1. intermediate in the aqueous oxidation of the Ge-Si bond of GeH3-SiH3 (a cluster model of SiGe) by H2O2 with NH3, 3 further explicit waters, etchant at 1 mol/L, its parts already together, multistep oxidation; at this point: with the bond whole: B3LYP-D4/C-PCM germanium–silicon separation along the bond to the leaving group 2.418 angstrom
2. zirconium(III) nitride (Fm3̄m), biaxial tension, εxx = εyy, σzz = 0, z ⊥ (111): DFT-r2SCAN out-of-plane strain at 0.8% biaxial strain -0.7 %, out-of-plane strain at 2% biaxial strain -1.6 %, out-of-plane strain at 4% biaxial strain -3.0 %, out-of-plane strain at 6% biaxial strain -4.3 %, out-of-plane strain at 8% biaxial strain -5.6 %, out-of-plane strain at 10% biaxial strain -6.8 %
3. initially bare diamond(100), with symmetric dimers (2×1), after adsorbing 15.8 HF per nm², reaction HF(g) → HF(surface, split or whole), 1.01 nm² supercell: rev-vdW-DF2//r2SCAN+rVV10 (remark: r2SCAN+rVV10 missed its lab check on metals; r2SCAN+rVV10's magnetism here may be an artefact) coverage-averaged reaction energy, 0 → this coverage -1.71 eV, mean differential reaction energy over the coverage step from 11.9 per nm² to this coverage -0.40 eV
4. amorphous In-Ga oxide (In:Ga = 1:5), Ga atom (bonded to 4 O; 2.99 Å from the defect) at an O vacancy (charge +2; the missing O was bonded to 3 Ga; nearest metals Ga at 2.1 Å, Ga at 2.4 Å, Ga at 3.0 Å, Ga at 3.1 Å and Ga at 3.6 Å): LAK on r2SCAN geometries (remark: such values missed their lab check; a learned potential made the glass; includes a lasting rearrangement of the glass) nuclear quadrupole coupling constant C_Q of ⁷¹Ga -34.2 MHz
5. amorphous 1:3:2 indium-gallium-zinc oxide, 13 non-hydroxyl O atoms (those within 4 Å of the defect) at interstitial H (charge +1; as a hydroxyl; nearest metals Ga at 2.4 Å, Zn at 2.6 Å, Ga at 2.7 Å, Ga at 2.9 Å and Zn at 3.0 Å): DFT-r2SCAN (remark: not checked against measurements; a learned potential made the glass; without the cell's charged background, about 0.2 eV higher per unit of positive charge) average defect-induced change in the initial-state O 1s binding energy of the same atoms 0.06 eV
6. amorphous In-Zn oxide (In:Zn = 5:1), O atom (bonded to 3 In at 2.12 to 2.22 Å), defect-free, quenched sample 6: LAK on r2SCAN geometries (remark: such values missed their lab check; a learned potential made the glass) ¹⁷O quadrupole coupling constant (C_Q) -1.82 MHz
7. cubic Y2O3 (Ia-3), Zr on Y's site next to Zr on Y's site, charge -1, spin 1/2, on the Y site with 6 O at a mean 2.28 Å and the Y site with 6 O at a mean 2.28 Å, about C1 symmetry, nucleus: O with 4 Y at 2.24 to 2.34 Å, 4.05 Å from the atom with the most spin: r2SCAN on HSE06 geometries (remark: in a test radical the isotropic part was over 25% off the all-electron value) ¹⁷O Fermi contact term -11.6 MHz, ¹⁷O dipolar hyperfine coupling T (A∥ = a_iso + 2T) -2.69 MHz
8. amorphous In-Ga-Zn oxide (In:Ga:Zn = 5:1:6), In atom (with a share of the trapped electrons; neighbours O at 2.10, 2.11, 2.23 and 2.25 Å; nearest metal In at 2.88 Å; 2.35 Å from the defect) at an O vacancy with one H 2.5 Å away (charge -1; as H on metal; the missing O was bonded to 3 In; the metals nearest to the vacant site are In at 1.9 Å, In at 2.2 Å, In at 2.4 Å, In at 2.5 Å and Ga at 3.6 Å): DFT-r2SCAN (remark: such values missed their lab check, which had only other elements; a learned potential made the glass; it may ionize in a larger cell; metals trap two of the electrons, and in HSE06 such forms are almost never as stable as charge +1; includes a lasting rearrangement of the glass) ¹¹⁵In quadrupolar coupling constant C_Q 265 MHz, ηQ 0.43